formula; symmetry; system; functional; remark; surface energy σ [J m⁻²]
Zn23N16; No. 1; (20-1) facet; r²SCAN; -; 1.04
Ta5N6; No. 193; (11-23) facet; r²SCAN; -; 2.22
HgCa3Ba8Se4O24; No. 221; (311) facet; r²SCAN; -; 1.03
1T-MoS2; -; (01-11) facet; r2SCAN+D4; perhaps lowered by a distortion; 0.24